Calculated properties

Within GGA-PBEsol, Al at the Si position (Al(Si)) in ScBaSi (No. 129) (site fraction 1/8) is found to have a substitution energy of 1.2 eV.